Within HSE06 on r²SCAN+rVV10 geometries, a CuGaP2S6 monolayer isostructural with monolayer CuInP2S6 (dipole-up state, relaxation started from a polar geometry) (remark: not checked against measurements; another form is lower than the polar one) is found to have a calculated band-gap energy of 2.65 eV.